formula  symmetry  method  E$_{form}$ [eV/atom]
Cs$_2$Rb$_2$Cu$_2$PAs  Pm  PET-OMat-S (machine-learned potential)  -0.30